Within DFT-r2SCAN, TaNb3Ga2 [Cmmm, No. 65] is found to have a DOS at the Fermi level (SOC included) of 0.53 per eV per atom. YMgIr [Pnma, No. 62] was studied in DFT-r2SCAN, where its DOS at the Fermi level (SOC included) equals 0.43 per eV per atom and its cohesive energy Ec including the spin-orbit interaction equals 4.75 eV/atom. Within DFT-r2SCAN, PuWC2 [Pnma, No. 62] is found to have a DOS at the Fermi level (SOC included) of 0.32 per eV per atom. Ni2VTe2Se [P2_1/m, No. 11] was studied in r2SCAN+rVV10, where its DOS at the Fermi level (SOC included) equals 0.41 per eV per atom. Within DFT-r2SCAN, MnAu8 [I4/mmm, No. 139] is found to have a DOS at the Fermi level (SOC included) of 0.35 per eV per atom. TiTa2VC4 [P2/m, No. 10] was studied in DFT-r2SCAN, where its DOS at the Fermi level (SOC included) equals 0.31 per eV per atom and its cohesive energy Ec including the spin-orbit interaction equals 7.58 eV/atom. Within r2SCAN+rVV10, Tl3BiTe [P21/m] is found to have a DOS at the Fermi level (SOC included) of 0.11 per eV per atom. Mg8PdPt2 [Immm, No. 71] was studied in DFT-r2SCAN, where its DOS at the Fermi level (SOC included) equals 0.31 per eV per atom. LaPdAgAu [R3m, No. 160] was studied in DFT-r2SCAN, where its DOS at the Fermi level (SOC included) equals 0.39 per eV per atom. Within DFT-r2SCAN, PtAg4Au [C2/m, No. 12] is found to have a DOS at the Fermi level (SOC included) of 0.27 per eV per atom. La2PdAuZn4 [Amm2, No. 38] was studied in DFT-r2SCAN, where its DOS at the Fermi level (SOC included) equals 0.49 per eV per atom. CuTe2Se2 [C2/c, No. 15] was studied in r2SCAN+rVV10, where its DOS at the Fermi level (SOC included) equals 0.38 per eV per atom. Pt3Cu4Au [I4/mmm, No. 139] was studied in DFT-r2SCAN, where its DOS at the Fermi level (SOC included) equals 0.44 per eV per atom. Ra3Am2O7 [I4/mmm, No. 139] was studied in DFT-r2SCAN, where its DOS at the Fermi level (SOC included) equals 0.16 per eV per atom. Sc2Ta4In3C3 [C2/c, No. 15] was studied in DFT-r2SCAN, where its DOS at the Fermi level (SOC included) equals 0.40 per eV per atom. Within r2SCAN+rVV10, LaGeI [P-3m1, No. 164] is found to have a DOS at the Fermi level (SOC included) of 0.36 per eV per atom. Th7Pb [Fm-3m] was studied in DFT-r2SCAN, where its DOS at the Fermi level (SOC included) equals 1.38 per eV per atom. RhPtZn [Pm, No. 6] was studied in DFT-r2SCAN, where its DOS at the Fermi level (SOC included) equals 0.68 per eV per atom and its cohesive energy Ec including the spin-orbit interaction equals 4.29 eV/atom. Within DFT-r2SCAN, Hf2Co3Pt3 [Pmmm, No. 47] is found to have a DOS at the Fermi level (SOC included) of 0.30 per eV per atom and a cohesive energy Ec including the spin-orbit interaction of 5.85 eV/atom. Co2Ni3Pt2 [C2/m, No. 12] was studied in DFT-r2SCAN, where its DOS at the Fermi level (SOC included) equals 0.80 per eV per atom and its cohesive energy Ec including the spin-orbit interaction equals 4.84 eV/atom. Within DFT-r2SCAN, URhGa [P-62m, No. 189] is found to have a DOS at the Fermi level (SOC included) of 0.82 per eV per atom. Ti4SnC2Sb [P-6m2, No. 187] was studied in DFT-r2SCAN, where its DOS at the Fermi level (SOC included) equals 0.52 per eV per atom. CoRh4Pt5 [Pmmm, No. 47] was studied in DFT-r2SCAN, where its DOS at the Fermi level (SOC included) equals 1.34 per eV per atom and its cohesive energy Ec including the spin-orbit interaction equals 5.18 eV/atom. Within r2SCAN+rVV10, Y3Te2S [I4/mmm, No. 139] is found to have a DOS at the Fermi level (SOC included) of 0.39 per eV per atom. Lu3Ir2Hg [P4/mmm, No. 123] was studied in DFT-r2SCAN, where its DOS at the Fermi level (SOC included) equals 0.44 per eV per atom. MgRh2Sb [I4/mmm, No. 139] was studied in DFT-r2SCAN, where its DOS at the Fermi level (SOC included) equals 0.34 per eV per atom. Within DFT-r2SCAN, La6Ag3Au [P2_1/m, No. 11] is found to have a DOS at the Fermi level (SOC included) of 0.88 per eV per atom. Within DFT-r2SCAN, Sr4Sn5Ge2 [P2/m, No. 10] is found to have a DOS at the Fermi level (SOC included) of 0.43 per eV per atom. Ba4Th3PuN8 [R-3m, No. 166] was studied in DFT-r2SCAN, where its DOS at the Fermi level (SOC included) equals 0.02 per eV per atom. CaMg3Au2 [Pmc2_1, No. 26] was studied in DFT-r2SCAN, where its DOS at the Fermi level (SOC included) equals 0.40 per eV per atom. CrUSe3 [Pnma] was studied in DFT-r2SCAN, where its DOS at the Fermi level (SOC included) equals 0.49 per eV per atom. Ho2Pt9Ge3 [C2/c] was studied in DFT-r2SCAN, where its DOS at the Fermi level (SOC included) equals 0.34 per eV per atom.